DFT results

Q: What does DFT (r2SCAN) give for Nb2Zn3Ga3 in Pmmm, #47?
A: The ε_2^inter(3 eV) is 16 and the ε_2^inter(5 eV) is 15.

Task: estimate the DFT (r2SCAN) result for Sr4InBi in Pmmn, #59.
Answer: ε_2^inter(3 eV) 11 and ε_2^inter(5 eV) 4.7

Task: estimate the DFT (r2SCAN) result for Sc2MnAl in P4/mmm, #123.
Answer: ε_2^inter(3 eV) 12 and ε_2^inter(5 eV) 8.0

Q: What does DFT (r2SCAN) give for Ba4Zn3Si5 in P-6m2, #187?
A: The ε_2^inter(3 eV) is 8.8 and the ε_2^inter(5 eV) is 7.7.

Q: What does DFT (r2SCAN) give for Pd2Pt6In in P42/mnm?
A: The ε_2^inter(3 eV) is 11 and the ε_2^inter(5 eV) is 4.9.

Task: estimate the DFT (r2SCAN) result for Ca2Ni2Ge in C2/c, #15.
Answer: ε_2^inter(3 eV) 8.9 and ε_2^inter(5 eV) 5.3

Q: What does DFT (r2SCAN) give for La2Pd6Ge3 in P-62m, #189?
A: The ε_2^inter(3 eV) is 12 and the ε_2^inter(5 eV) is 6.9.

Q: What does DFT (r2SCAN) give for La8Mg2Al in C2/m, #12?
A: The ε_2^inter(0.5 eV) is 93, the ε_2^inter(0.75 eV) is 61, the ε_2^inter(1 eV) is 46, the ε_2^inter(1.25 eV) is 38, the ε_2^inter(1.5 eV) is 33 and the ε_2^inter(2 eV) is 23.

Task: estimate the DFT (r2SCAN) result for ZrPd5Ga2 in I4/mmm, #139.
Answer: ε_2^inter(0.5 eV) 22, ε_2^inter(0.75 eV) 27, ε_2^inter(1 eV) 31, ε_2^inter(1.25 eV) 27, ε_2^inter(1.5 eV) 20 and ε_2^inter(2 eV) 24

Task: estimate the DFT (r2SCAN) result for Mn6FeCo in P4/mmm, #123.
Answer: ε_2^inter(3 eV) 17 and ε_2^inter(5 eV) 6.8

Q: What does DFT (r2SCAN) give for MgZn7 in Fm-3m?
A: The ε_2^inter(0.5 eV) is 196, the ε_2^inter(0.75 eV) is 89, the ε_2^inter(1 eV) is 36, the ε_2^inter(1.25 eV) is 20, the ε_2^inter(1.5 eV) is 12 and the ε_2^inter(2 eV) is 7.4.

Task: estimate the DFT (r2SCAN) result for PdPtAuIn in Pmmm.
Answer: ε_2^inter(0.5 eV) 22, ε_2^inter(0.75 eV) 35, ε_2^inter(1 eV) 60, ε_2^inter(1.25 eV) 52, ε_2^inter(1.5 eV) 39 and ε_2^inter(2 eV) 24

Q: What does DFT (r2SCAN) give for Zr6TiGa2 in P-62m, #189?
A: The ε_2^inter(0.5 eV) is 80, the ε_2^inter(0.75 eV) is 47, the ε_2^inter(1 eV) is 38, the ε_2^inter(1.25 eV) is 36, the ε_2^inter(1.5 eV) is 30 and the ε_2^inter(2 eV) is 22.

Q: What does DFT (r2SCAN) give for Y6Pt5Cu in Immm?
A: The ε_2^inter(3 eV) is 5.6 and the ε_2^inter(5 eV) is 13.

Task: estimate the DFT (r2SCAN) result for Sc4Pt2Au in R-3m, #166.
Answer: ε_2^inter(3 eV) 5.4 and ε_2^inter(5 eV) 8.9

Task: estimate the DFT (r2SCAN) result for Ti2CuZn in Fm-3m, #225.
Answer: ε_2^inter(0.5 eV) 32, ε_2^inter(0.75 eV) 28, ε_2^inter(1 eV) 19, ε_2^inter(1.25 eV) 20, ε_2^inter(1.5 eV) 19 and ε_2^inter(2 eV) 18